r2SCAN+D3(BJ) run on WTaS4 (space group R3m, rhombohedral) finished: lattice constant a = 3.246 Å, lattice constant c = 36.59 Å
PBEsol run on Ti3In, (001) film, about 10 Å thick ({10-10} on the underlying hexagonal axes) finished: lattice constant a = 4.739 Å, lattice constant b = 5.655 Å, mean distance to the nearest neighbour = 2.797 Å, height between the outermost atoms = 8.855 Å
r2SCAN run on CuSiAsS (space group R3m, rhombohedral) finished: lattice constant a = 3.774 Å, lattice constant c = 18.50 Å, density = 4.336 g/cm³, mean distance to the nearest neighbour = 2.219 Å, shortest distance between two atoms = 2.105 Å
r2SCAN run on Y2PTe (space group R3m, rhombohedral), point defect La_Y (3-fold site), 1 out of 14 finished: lattice constant a = 4.100 Å, lattice constant c = 21.81 Å, mean distance from the doped site to its 3 nearest neighbours = 2.885 Å, change in volume per atom = 1.450 %
r2SCAN run on gamma-Ti3O5 (space group C2/c, monoclinic), point defect W_Ti (site 1 of 2), 16.7% W-doped finished: lattice constant a = 10.29 Å, lattice constant b = 4.918 Å, lattice constant c = 7.303 Å, mean distance from the doped site to its 6 nearest neighbours = 2.070 Å, change in volume per atom = 0.709 %
HSE06+D3 run on CdI2-type SiS2 (space group P-3m1) finished: lattice constant a = 3.257 Å, lattice constant c = 5.967 Å
HSE06 run on Zr2Y2O7 (space group C2/m, monoclinic) finished: lattice constant a = 6.889 Å, lattice constant b = 9.503 Å, lattice constant c = 5.561 Å
r2SCAN run on ZnHf2 (space group I4/mmm, tetragonal), point defect Ti_Hf, 1 out of 18 finished: lattice constant a = 3.220 Å, lattice constant c = 11.19 Å, mean distance from the doped site to its 12 nearest neighbours = 3.021 Å, change in volume per atom = -0.928 %
r2SCAN run on AlB2-type ScB2 (space group P6/mmm), N substituting for B, 1 in 16 finished: lattice constant a = 3.110 Å, lattice constant c = 3.533 Å, mean distance from the doped site to its 3 nearest neighbours = 1.831 Å, change in volume per atom = -1.896 %
r2SCAN run on Al2Ga5As4Sb3 (space group Cm, monoclinic), point defect S_As (site 4 of 4), 1 out of 12 finished: lattice constant a = 7.228 Å, lattice constant b = 4.171 Å, lattice constant c = 23.77 Å, mean distance from the doped site to its 4 nearest neighbours = 2.522 Å, change in volume per atom = 0.056 %
PBEsol run on CmSe2 (space group P4/nmm, tetragonal), point defect Br_Se (8-fold site), 1 out of 16 finished: lattice constant a = 4.088 Å, lattice constant c = 8.251 Å, mean distance from the doped site to its 8 nearest neighbours = 3.065 Å, change in volume per atom = 1.226 %
r2SCAN run on AcBeGeH (space group P3m1, trigonal) finished: lattice constant a = 4.191 Å, lattice constant c = 4.602 Å